formula & space group & theory & result \\
\hline
Mg$_{2}$AlSbO$_{6}$ & R3, no. 146 & HSE06 & calculated minimum direct band gap 5.31 eV; calculated fundamental gap including spin–orbit effects 5.19 eV; calculated lowest direct bandgap including spin-orbit interaction 5.30 eV \\
Li$_{2}$CuSiO$_{4}$ & I$\bar{4}$2m, no. 121 & HSE06 & calculated minimum direct band gap 3.62 eV \\